DFT results

crystal; case; method; remark; result
bare Mo(110); "reaction [O]* + MoCl5 → Cl* + [O]MoCl4 at a full inhibitor layer of butanoic acid (bound by nPrCOOH → C4H7O* + O* + ½ H2; 3.9 per nm²), 1.54 nm² cell, gas at 10 Pa"; transition-state theory on optB88-vdW//r2SCAN+rVV10; "not checked against measurements; the adsorbed precursor is ionized, so this holds only at about one per cell; with estimated vibrations"; "Arrhenius activation energy Ea with the adsorbed state as initial state, T = 400 °C 0.89 eV; log10(k/s⁻¹) from the adsorbed state at 400 °C 5.4"
bare (0001) face of ruthenium; "reaction [C2H3O2]* + Ru(chd)(CO)3 → [C2H3O2]Ru(chd)(CO)2* + CO (Ru(chd)(CO)3 = tricarbonyl(1,3-cyclohexadiene)ruthenium) at a full inhibitor layer of acetic acid (bound by AcOH → C2H3O2* + ½ H2; 7.6 per nm²), 1.57 nm² supercell, gas pressure 10 Pa"; transition-state theory on rev-vdW-DF2//r2SCAN+rVV10; "not checked against measurements; an unconfirmed saddle; with estimated vibrations"; "Arrhenius activation energy Ea with the adsorbed state as initial state, T = 250 °C 2.26 eV; log10(k/s⁻¹) from the adsorbed state at 250 °C -11.5; log10 kr (reverse reaction, kr in s⁻¹) at 250 °C 7.2; log10 of the reaction probability at 250 °C -27.0"
hydroxylated monoclinic ZrO2(-111), with 4.5 bridging OH per nm²; "reaction [C4H10O3P]H* + HfCl4 → [C4H10O3P]HfCl3* + HCl at a full inhibitor layer of butylphosphonic acid (bound by BuPO3H2 + OH* → PC4H10O3* + H2O; 4.5 per nm²), 1.33 nm² cell, gas at 10 Pa"; transition-state theory on r2SCAN+rVV10; "not checked against measurements; an unconfirmed saddle; the reference layer relaxed to a lower form; with estimated vibrations"; "Arrhenius activation energy Ea with the adsorbed state as initial state, T = 250 °C 1.44 eV; log10(A / s⁻¹) for the reaction from the adsorbed state at 250 °C 13.1; log10(k/s⁻¹) from the adsorbed state at 250 °C -0.8; log10 of the reaction probability at 250 °C -5.8"
bare Cu(111); reaction Ru(chd)(CO)3 → Ru(chd)(CO)2* + CO* (Ru(chd)(CO)3 = tricarbonyl(1,3-cyclohexadiene)ruthenium), 0.88 nm² cell, gas at 10 Pa; transition-state theory on rev-vdW-DF2//r2SCAN+rVV10; "this method missed its lab check on sticking probabilities; a lower, reacted state exists; with estimated vibrations"; "Arrhenius activation energy Ea with the adsorbed state as initial state, T = 250 °C 0.16 eV; log10(k/s⁻¹) from the adsorbed state at 250 °C 11.4; log10 kr (reverse reaction, kr in s⁻¹) at 250 °C 3.9; lg(rf / s⁻¹) per site, reverse reaction excluded, T = 250 °C 2.3"
clean (100) surface of TiN; "reaction Ru(C6H6)(chd) → Ru(chd)* + C6H6* (Ru(C6H6)(chd) = (benzene)(1,3-cyclohexadiene)ruthenium) at a full inhibitor layer of bis(dimethylamino)dimethylsilane (bound by SiMe2(NMe2)2 → SiC4H12N* + C2H6N*; 1.1 per nm²), less one molecule per cell,, 1.78 nm² supercell, gas pressure 10 Pa"; transition-state theory on rev-vdW-DF2//r2SCAN+rVV10; "not checked against measurements; from a constrained structure, not a true saddle; with estimated vibrations"; "Arrhenius activation energy Ea with the adsorbed state as initial state, T = 250 °C 0.51 eV; log10(k/s⁻¹) from the adsorbed state at 250 °C 8.1; log10 kr (reverse reaction, kr in s⁻¹) at 250 °C -1.4; log10 of the reaction probability at 250 °C -3.3"
a-Al2O3 (7.2 OH/nm²); "reaction [C6H6N]* + WF6 → F* + [C6H6N]WF5 at a full inhibitor layer of aniline (bound by aniline + OH* → C6H6N* + H2O; 4.5 per nm²), 1.11 nm² supercell, gas pressure 10 Pa"; transition-state theory on r2SCAN+rVV10; "not checked against measurements; from a constrained structure, not a true saddle; one patch of a glass that a learned potential made; the slab has a lower form; the top may be a constrained point on the way into the layer; with estimated vibrations"; "Arrhenius activation energy Ea with the adsorbed state as initial state, T = 400 °C 1.46 eV; log10(A / s⁻¹) for the reaction from the adsorbed state at 400 °C 11.0; log10(k/s⁻¹) from the adsorbed state at 400 °C 0.1; log10 of the reaction probability at 400 °C -14.2"
bare W(110); "reaction WCl5 → WCl4* + Cl* at a full inhibitor layer of (dimethylamino)trimethylsilane (bound by SiMe3(NMe2) → SiC5H14N* + ½ H2; 2.0 per nm²), less one molecule per cell,, 1.48 nm² cell, gas at 10 Pa"; transition-state theory on r2SCAN+rVV10; "not checked against measurements; from a constrained structure, not a true saddle; with estimated vibrations"; "Arrhenius activation energy Ea with the adsorbed state as initial state, T = 400 °C 0.19 eV; log10(A / s⁻¹) for the reaction from the adsorbed state at 400 °C 13.2; log10(k/s⁻¹) from the adsorbed state at 400 °C 11.8; lg(rf / s⁻¹) per site, reverse reaction excluded, T = 400 °C 4.0"
Cu2O(100) slab with 5.6 bridge-bonded OH per nm² (native Cu oxide model); "reaction [C2H5O]* + Ru(tmm)(CO)3 → [C2H5O]Ru(tmm)(CO)2* + CO (Ru(tmm)(CO)3 = tricarbonyl(trimethylenemethane)ruthenium) at a full inhibitor layer of ethanol (bound by EtOH + OH* → C2H5O* + H2O; 5.6 per nm²), 1.43 nm² supercell, gas pressure 10 Pa"; transition-state theory on HSE06-D3(BJ)//r2SCAN+rVV10; "not checked against measurements; from a constrained structure, not a true saddle; with estimated vibrations"; "Arrhenius activation energy Ea with the adsorbed state as initial state, T = 250 °C 4.43 eV; log10(k/s⁻¹) from the adsorbed state at 250 °C -29.8; log10 of the reaction probability at 250 °C -44.3"
a-SiO2 (4.1 OH/nm²); "reaction Mo(CO)6 → Mo(CO)5* + CO at a full inhibitor layer of benzotriazole (bound by benzotriazole + OH* → C6H4N3* + H2O; 2.1 per nm²), less one molecule per cell,, 1.45 nm² supercell, gas pressure 10 Pa"; transition-state theory on optB88-vdW//r2SCAN+rVV10; "not checked against measurements; one patch of a glass that a learned potential made; the reference layer relaxed to a lower form; the slab has a lower form; with estimated vibrations"; "Arrhenius activation energy Ea with the adsorbed state as initial state, T = 250 °C 1.28 eV; log10(k/s⁻¹) from the adsorbed state at 250 °C 0.6; log10 kr (reverse reaction, kr in s⁻¹) at 250 °C 6.2; EA (Arrhenius) for volatile product desorption at 250 °C 0.28 eV; decadic logarithm of the rate constant for release of the gaseous product from the surface in s⁻¹ at 250 °C 10.8; log10 of the reaction probability at 250 °C -9.5"
a-HfO2 (6.7 OH/nm²); "reaction Hf(NMe2)4 → HfC8H24N4(H)* (in which the surface's O-H bond parts, with what it took from the surface in brackets; Hf(NMe2)4 = tetrakis(dimethylamido)hafnium) at a full inhibitor layer of (diethylamino)trimethylsilane (bound by SiMe3(NEt2) + H* → SiC3H9* + C4H11N; 2.5 per nm²), 1.19 nm² supercell, gas pressure 10 Pa"; transition-state theory on rev-vdW-DF2//r2SCAN+rVV10; "not checked against measurements; one patch of a glass that a learned potential made; with estimated vibrations"; "Arrhenius activation energy Ea with the adsorbed state as initial state, T = 250 °C 0.32 eV; log10(k/s⁻¹) from the adsorbed state at 250 °C 7.9; lg(rf / s⁻¹) per site, reverse reaction excluded, T = 250 °C -3.7"
pristine C54-TiSi2(001); "reaction [C4H9O3P]H* + MoCl5 → [C4H9O3P]MoCl4* + HCl at a full inhibitor layer of butylphosphonic acid (bound by BuPO3H2 → PC4H10O3* + H*; 3.8 per nm²), 1.57 nm² supercell, gas pressure 10 Pa"; transition-state theory on r2SCAN+rVV10; "not checked against measurements; each molecule is taken to wait as the bound ion; from a constrained structure, not a true saddle; the adsorbed precursor is ionized, so this holds only at about one per cell; the constraint may raise the top; the products lie above the transition state; the slab has a lower form; with estimated vibrations"; "Arrhenius activation energy Ea with the adsorbed state as initial state, T = 400 °C 1.45 eV; log10(A / s⁻¹) for the reaction from the adsorbed state at 400 °C 10.7; log10(k/s⁻¹) from the adsorbed state at 400 °C -0.1"
Si(110) at 1 ML H coverage (one H on every top-layer Si); reaction PH3 → PH2* + H* (opening one of the surface's Si-Si bonds), 1.25 nm² supercell, gas pressure 10 Pa; transition-state theory on r2SCAN+rVV10; this method missed its lab check on sticking probabilities; "Arrhenius activation energy Ea with the adsorbed state as initial state, T = 250 °C 1.84 eV; log10(A / s⁻¹) for the reaction from the adsorbed state at 250 °C 10.9; log10(k/s⁻¹) from the adsorbed state at 250 °C -6.8; log10 kr (reverse reaction, kr in s⁻¹) at 250 °C -1.3; lg(rf / s⁻¹) per site, reverse reaction excluded, T = 250 °C -15.3"